crystal, case, functional, remark, result
amorphous In-Zn mixed oxide with a molar In-to-Zn ratio of 2:1, "In atom (with a share of the trapped electrons; neighbours O at 2.13, 2.13 and 2.33 Å; H at 2.24 Å; nearest metal In at 2.73 Å; 1.71 Å from the defect) at an O vacancy holding one H (charge -1; as H on metal; the missing O was bonded to 3 In; nearest metals In at 1.7 Å, In at 2.3 Å, In at 2.5 Å, In at 3.0 Å and In at 3.0 Å)", LAK on r2SCAN geometries, "such values missed their lab check, which had only other elements; a learned potential made the glass; the structure isn't a minimum in HSE06; it may ionize in a larger cell; metals trap two of the electrons, and in HSE06 such forms are almost never as stable as charge +1", quadrupole coupling C_Q of ¹¹⁵In -365 MHz; field-gradient asymmetry η 0.49
a-In–Ga–Zn–O with cation ratio In:Ga:Zn = 4:1:1, "In atom (bonded to 6 O; to 7 O without the defect; 2.61 Å from the defect) at an O vacancy (charge 0; the missing O was bonded to 3 In and 1 Zn; nearest metals In at 1.9 Å, In at 2.2 Å, Zn at 2.5 Å, In at 2.6 Å and Ga at 3.2 Å)", r²SCAN, "such values missed their lab check, which had only other elements; a learned potential made the glass; the sign means little, as η is near 1", quadrupole coupling C_Q of ¹¹⁵In -216 MHz; field-gradient asymmetry η 0.91
amorphous-phase In2O3, "In atom (bonded to 5 O; to 6 O without the defect; 3.22 Å from the defect) at interstitial H (charge -1; as a hydroxyl; nearest metals In at 2.5 Å, In at 2.6 Å, In at 2.7 Å, In at 2.8 Å and In at 2.9 Å)", r²SCAN, "such values missed their lab check, which had only other elements; a learned potential made the glass; it may ionize in a larger cell; metals trap two of the electrons, and in HSE06 such forms are almost never as stable as charge +1; includes a lasting rearrangement of the glass", quadrupole coupling C_Q of ¹¹⁵In 219 MHz; field-gradient asymmetry η 0.40
a-In–Ga–Zn–O with cation ratio In:Ga:Zn = 2:3:1, "In atom (bonded to 5 O; 3.86 Å from the defect) at an O vacancy holding one H (charge +1; as H on metal; the missing O was bonded to 2 In, 1 Ga and 1 Zn; nearest metals Ga at 2.1 Å, In at 2.2 Å, Zn at 2.3 Å, In at 2.9 Å and Ga at 3.5 Å)", r²SCAN, "such values missed their lab check, which had only other elements; a learned potential made the glass", quadrupole coupling C_Q of ¹¹⁵In 169 MHz; field-gradient asymmetry η 0.43
amorphous In-Zn mixed oxide with a molar In-to-Zn ratio of 5:1, "In atom (with a share of the trapped electrons; neighbours O at 2.19, 2.25, 2.26 and 2.29 Å; nearest metal In at 2.95 Å; 4.56 Å from the defect) at an O vacancy holding one H (charge -1; as H on metal; the missing O was bonded to 3 In; nearest metals In at 1.8 Å, In at 2.1 Å, In at 2.4 Å, In at 3.4 Å and In at 3.6 Å)", LAK on r2SCAN geometries, "such values missed their lab check, which had only other elements; a learned potential made the glass; it may ionize in a larger cell; metals trap two of the electrons, and in HSE06 such forms are almost never as stable as charge +1", quadrupole coupling C_Q of ¹¹⁵In -232 MHz; field-gradient asymmetry η 0.20
a-In–Ga–Zn–O with cation ratio In:Ga:Zn = 3:1:1, "In atom (bonded to 6 O; to 5 O without the defect; 3.73 Å from the defect) at an O vacancy (charge 0; the missing O was bonded to 2 In and 2 Zn; nearest metals Zn at 1.5 Å, In at 1.9 Å, In at 2.3 Å, Zn at 2.3 Å and Zn at 3.5 Å)", HSE06 on r2SCAN geometries, "such values missed their lab check, which had only other elements; a learned potential made the glass; it may ionize in a larger cell", quadrupole coupling C_Q of ¹¹⁵In 308 MHz
amorphous In-Ga mixed oxide with a molar In-to-Ga ratio of 3:1, "In atom (bonded to 6 O at 2.09 to 2.37 Å), non-defective cell, melt-quench realization 6", HSE06 on r2SCAN geometries, "such values missed their lab check, which had only other elements; a learned potential made the glass", quadrupole coupling C_Q of ¹¹⁵In 117 MHz
amorphous In-Ga mixed oxide with a molar In-to-Ga ratio of 2:1, "In atom (bonded to 5 O at 2.05 to 2.41 Å), non-defective cell, melt-quench realization 3", r²SCAN, "such values missed their lab check, which had only other elements; a learned potential made the glass", quadrupole coupling C_Q of ¹¹⁵In -338 MHz; field-gradient asymmetry η 0.83
a-In–Ga–Zn–O with cation ratio In:Ga:Zn = 10:1:1, "In atom (bonded to 5 O; 3.38 Å from the defect) at interstitial H (charge +1; as a hydroxyl; nearest metals In at 2.6 Å, Ga at 2.7 Å, In at 2.7 Å, In at 3.3 Å and In at 3.4 Å)", r²SCAN, "such values missed their lab check, which had only other elements; a learned potential made the glass; includes a lasting rearrangement of the glass", quadrupole coupling C_Q of ¹¹⁵In 192 MHz; field-gradient asymmetry η 0.21